* MnGa4 (Im-3m): DFT-PBEsol ΔEf -0.21 eV per atom
* Cd2PbSSe2 (Imm2, #44): DFT-PBEsol (remark: doubtful: it includes the strain energy of another functional's geometry) ΔEf -0.45 eV per atom